{"compound": "low-density a-InGaZnO4 (ρ = 4.75 g/cm³)", "system": "O atom (bonded to 1 In, 1 Ga and 2 Zn; 3.89 Å from the defect) at interstitial H (charge -1; as a hydroxyl; nearest metals Ga at 2.4 Å, Zn at 2.5 Å, In at 2.5 Å, Zn at 3.0 Å and In at 3.0 Å)", "method": "HSE06 on r2SCAN geometries", "remark": "such values missed their lab check; a learned potential made the glass; it may ionize in a larger cell; metals trap two of the electrons, and in HSE06 such forms are almost never as stable as charge +1", "quadrupole coupling C_Q of ¹⁷O [MHz]": -2.81}